Calculated properties

| crystal | symmetry | method | ρ [g/cm^3] | energy above the convex hull of competing phases [meV/atom] | cohesive energy per atom [eV per atom] |
|---|---|---|---|---|---|
| Hg₂Br | C2/m | r²SCAN+rVV10 | 8.46 | 61 | 1.26 |